First-principles data

Within HSE06, the (110) surface of MgAs2 [I4122] (ending in half a plane of Mg over 2 As, from the bulk band edges) is found to have an ionization potential (IP) of 4.84 eV.
The (102) surface plane of CuSrTeF [P4/nmm] (top layer CuF, then Te, from the bulk band edges) was studied in r2SCAN, where its ionization potential (IP) equals 3.81 eV.
Within HSE06, the (110) surface plane of AlCuTeSe [Cc] (top layer Cu, then Te and Cu, from the bulk band edges) is found to have an ionization potential (IP) of 5.50 eV.
Within HSE06, the (001) surface plane of AlSr3N3 [P21/c] (top layer Sr, then N, from the bulk band edges) is found to have an ionization potential (IP) of 2.49 eV.